First-principles data

PBEsol predicts that Hf6 N8 Nb1 Zr1 [P3m1, no. 156] has a formation energy from the elements of -1.9 eV/atom. r2SCAN-L predicts that Pd4 Pt1 Ta2 [C2/m, no. 12] (remark: doubtful: it includes the strain energy of another functional's geometry) has a formation energy from the elements of -0.5 eV/atom. revTPSS gives Ga3 In3 S2 Te4 [Cm, no. 8] (remark: doubtful: it includes the strain energy of another functional's geometry) a formation energy from the elements of -0.3 eV/atom. OFR2 predicts that Ru1 Ta5 [C2/m, no. 12] (remark: doubtful: it includes the strain energy of another functional's geometry) has a formation energy from the elements of -0.2 eV/atom. LDA gives Tl3AsO4 [P63] (remark: doubtful: it includes the strain energy of another functional's geometry) a formation energy from the elements of -1.1 eV/atom. MACE-MPA-0 (machine-learned potential) predicts that C1 Cr1 N2 Ti2 [Immm, no. 71] has a formation energy from the elements of -1.1 eV/atom. HSE06 gives SrLa2Sn2 [P4/mbm] (remark: doubtful: it includes the strain energy of another functional's geometry) a formation energy from the elements of -0.8 eV/atom. SevenNet-0 (machine-learned potential) gives Zr2Ti3Ge4 [P21/c] a formation energy from the elements of -0.9 eV/atom. PET-OMat-S (machine-learned potential) predicts that Ca4 Ga1 P1 [P4/mmm, no. 123] has a formation energy from the elements of -0.6 eV/atom. PBEsol predicts that SnGe2Te3 [P21/m] has a formation energy from the elements of -0.1 eV/atom. AM05 gives Fe4 P4 Ta3 V1 [Pm, no. 6] (remark: doubtful: it includes the strain energy of another functional's geometry) a formation energy from the elements of -1.0 eV/atom. r2SCAN gives Ge2 Ni3 Si1 Ti3 [P-62m, no. 189] a formation energy from the elements of -0.7 eV/atom. MACE-MPA-0+D3(BJ) (machine-learned potential) predicts that BaMg2N2O8 [P-3] has a formation energy from the elements of -1.5 eV/atom. As measured, PdSi (Pnma) has a formation enthalpy of -57.7 kJ/mol (298 K). r2SCAN gives MnP-type PdSi [Pnma] a formation energy from the elements of -0.5 eV/atom. HSE06+D3(BJ) predicts that Hf3 S4 Te2 [C2/m, no. 12] (remark: doubtful: it includes the strain energy of another functional's geometry) has a formation energy from the elements of -1.5 eV/atom. r2SCAN-L gives AgAu3Sb [C2/c] (remark: doubtful: it includes the strain energy of another functional's geometry) a formation energy from the elements of 0.1 eV/atom. PET-MAD-S 1.6 (machine-learned potential) gives Ba2 Mg1 Sn6 [P-3m1, no. 164] a formation energy from the elements of -0.5 eV/atom. r2SCAN+SOC gives Au1 Cu2 Zn1 [Pmmm, no. 47] (remark: doubtful: it includes the strain energy of another functional's geometry) a formation energy from the elements of -0.1 eV/atom. HSE06 predicts that Rb5K3Th2Se8 [P1] has a formation energy from the elements of -1.5 eV/atom. rVV10 predicts that Ni5GeS2 [I4/mmm] has a formation energy from the elements of -0.4 eV/atom. r2SCAN+rVV10 gives Mo1 N2 W2 Zr1 [P4mm, no. 99] a formation energy from the elements of -0.2 eV/atom. r2SCAN+SOC gives C4 Nb1 Si2 W1 [P3m1, no. 156] (remark: doubtful: it includes the strain energy of another functional's geometry) a formation energy from the elements of 0.1 eV/atom. PBEsol gives C7 Ta4 V3 [R-3m, no. 166] a formation energy from the elements of -0.6 eV/atom. r2SCAN+rVV10 predicts that Na3Bi3ZrS8 [R-3m] (remark: doubtful: it includes the strain energy of another functional's geometry) has a formation energy from the elements of -1.1 eV/atom.